crystal & case & functional & remark & ¹¹⁵In NQCC (C_Q) [MHz] & quadrupolar asymmetry parameter ηQ \\
\hline
InGaZnO4 quenched into the amorphous state at 3 K ps⁻¹ & In atom (bonded to 6 O; 3.79 Å from the defect) at an O vacancy (charge 0; the missing O was bonded to 2 Ga and 1 Zn; nearest metals Zn at 1.4 Å, Ga at 1.6 Å, Ga at 2.6 Å, Ga at 3.2 Å and Zn at 3.5 Å) & r2SCAN meta-GGA & such values missed their lab check, which had only other elements; a learned potential made the glass & 167 & 0.07 \\